Calculated properties

* rhombohedral CoCu3Ni(11-20) surface (R3m), 7.4 Å film: HISS density of states within about 0.2 eV of the Fermi energy 0.297 states/eV per atom, spin polarization near the Fermi level 3.89 %, largest atomic spin magnetic moment 1.982 μ_B
* monoclinic HfN5Zr5(100) surface (C2/m), 14.5 Å film: BEEF-vdW density of states within about 0.2 eV of the Fermi energy 0.474 states/eV per atom
* PtCu8 (I4/mmm), (001) surface, 5.4 Å film: hybrid DFT (HSE06) (remark: doubtful) density of states within about 0.2 eV of the Fermi energy 0.232 states/eV per atom
* PtCuAl (P-3m1): DFT (PBEsol) density of states within about 0.2 eV of the Fermi energy 0.309 states/eV per atom, elastic modulus C11 272.8 GPa, elastic modulus C12 159.0 GPa, elastic modulus C13 103.4 GPa, elastic modulus C33 297.2 GPa, elastic modulus C44 29.85 GPa
* tetragonal uranium dibismuthide(100) surface (P4/nmm), 11.0 Å film: DFT (PBEsol) (remark: not the ground state) density of states within about 0.2 eV of the Fermi energy 2.897 states/eV per atom, spin polarization near the Fermi level 82.03 %, largest atomic spin magnetic moment 2.257 μ_B
* Co2Si (Pnma), (110) surface, 5.8 Å film: DFT (PBEsol) density of states within about 0.2 eV of the Fermi energy 1.115 states/eV per atom, spin polarization near the Fermi level -40.83 %, largest atomic spin magnetic moment 1.072 μ_B
* rhombohedral Al4Co2PtRu(11-20) surface (R-3m), 8.3 Å film: hybrid DFT (HSE06) (remark: doubtful) density of states within about 0.2 eV of the Fermi energy 0.300 states/eV per atom
* tetragonal Pd3Pt(100) surface (I4/mmm), 7.8 Å film: DFT (r2SCAN) density of states within about 0.2 eV of the Fermi energy 1.797 states/eV per atom
* tetragonal IrSiSr(100) surface (P4/nmm), 10.2 Å film: DFT (r2SCAN) (remark: doubtful) density of states within about 0.2 eV of the Fermi energy 0.614 states/eV per atom
* tetragonal HfPt2(110) surface (I4/mmm), 12.1 Å film: DFT (PBEsol) density of states within about 0.2 eV of the Fermi energy 0.424 states/eV per atom
* orthorhombic sodium nickel dioxide(100) surface (Pmmn), 11.2 Å film: DFT (r2SCAN) density of states within about 0.2 eV of the Fermi energy 0.267 states/eV per atom, spin polarization near the Fermi level -24.25 %, largest atomic spin magnetic moment 1.516 μ_B
* AgCu4 (P4/mmm): DFT (LDA) density of states within about 0.2 eV of the Fermi energy 0.299 states/eV per atom
* tetragonal CrMnTiV(110) surface (P4mm), 10.2 Å film: DFT (r2SCAN) (remark: doubtful: the cells may be in different spin or electronic states, so their differences needn't come from the stated change) density of states within about 0.2 eV of the Fermi energy 1.216 states/eV per atom
* tetragonal SnVW(110) surface (I4/mmm), 4.5 Å film: HISS density of states within about 0.2 eV of the Fermi energy 0.453 states/eV per atom, spin polarization near the Fermi level -59.70 %, largest atomic spin magnetic moment 2.094 μ_B
* Mg2Ru2P (P4/mbm), (100) surface, 9.0 Å film: r²SCAN+SOC density of states within about 0.2 eV of the Fermi energy 0.384 states/eV per atom
* tetragonal Ba4Mg3(101) surface (I4/mmm), 12.5 Å film: DFT (r2SCAN) density of states within about 0.2 eV of the Fermi energy 1.034 states/eV per atom
* tetragonal As2Ni4Y(001) surface (P4_2/mnm), 5.6 Å film: DFT (LDA) density of states within about 0.2 eV of the Fermi energy 0.948 states/eV per atom
* hexagonal Al3Cu2NiY3 (P-62m): DFT (LDA) density of states within about 0.2 eV of the Fermi energy 0.788 states/eV per atom
* orthorhombic CaLaSi2(001) surface (Cmcm), 9.8 Å film: DFT (r2SCAN) density of states within about 0.2 eV of the Fermi energy 0.515 states/eV per atom
* rhombohedral CrSe8V3 (R-3m), 2D form, 2 layers: DFT (r2SCAN) density of states within about 0.2 eV of the Fermi energy 0.516 states/eV per atom, spin polarization near the Fermi level 80.97 %, largest atomic spin magnetic moment 2.792 μ_B
* tetragonal Ga2HfY2(100) surface (P4/mbm), 14.5 Å film: DFT (PBEsol) density of states within about 0.2 eV of the Fermi energy 1.104 states/eV per atom
* Ta2CrS5Se (Cm), sheet, 2 layers: DFT (PBEsol) density of states within about 0.2 eV of the Fermi energy 0.414 states/eV per atom, spin polarization near the Fermi level -97.23 %, largest atomic spin magnetic moment 2.204 μ_B
* Rh2SnY3, thin film exposing the (101) face, about 10 Å thick (on the ordered crystal's own axes): DFT (PBEsol) density of states within about 0.2 eV of the Fermi energy 0.634 states/eV per atom
* monoclinic Ga2In2Mg7(100) surface (C2/m), 3.4 Å film: DFT (r2SCAN) density of states within about 0.2 eV of the Fermi energy 0.588 states/eV per atom
* LaRuFeSi2 (I-4m2), (100) surface, 4.1 Å film: PBEsol+SOC density of states within about 0.2 eV of the Fermi energy 0.722 states/eV per atom, largest atomic spin magnetic moment 1.499 μ_B, max. abs. orbital moment on a single atom 0.051 μ_B
* cubic STeW(001) surface (F-43m), 15.2 Å film: DFT (PBEsol) density of states within about 0.2 eV of the Fermi energy 0.689 states/eV per atom
* orthorhombic TaTe5 (Cmcm), 2D form, 2 layers: r²SCAN+D3(BJ) density of states within about 0.2 eV of the Fermi energy 0.425 states/eV per atom
* Sc2SbS (Pnma), (001) surface, 6.5 Å film: DFT (r2SCAN) density of states within about 0.2 eV of the Fermi energy 1.240 states/eV per atom
* monoclinic Cu2Sc2Zn3 (C2/m): vdW-DF3-opt1 density of states within about 0.2 eV of the Fermi energy 0.621 states/eV per atom
* BaSn3, thin film exposing the (0001) face, about 8 Å thick, with Pb for the outermost Sn: DFT (r2SCAN) (remark: doubtful) density of states within about 0.2 eV of the Fermi energy 0.582 states/eV per atom
* HfCoNiGa (F-43m), (110) surface, 4.2 Å film: DFT (PBEsol) (remark: doubtful) density of states within about 0.2 eV of the Fermi energy 0.794 states/eV per atom
* triclinic MoTi5(110) surface (P-1), 5.3 Å film: DFT (LDA) density of states within about 0.2 eV of the Fermi energy 1.443 states/eV per atom